{"formula": "AsCF₅N₂OTe₂", "sg": "P2₁/c", "xc": "SevenNet-0+D3(BJ) (machine-learned potential)", "remark": "doubtful: it relaxed to a cell whose proportions differ from the given one's by over 8%", "mean atomic volume [Å^3/atom]": 15.2}
{"formula": "Rb2GeSe2O8", "sg": "R-3m", "xc": "HSE06 hybrid DFT", "mean atomic volume [Å^3/atom]": 15.8}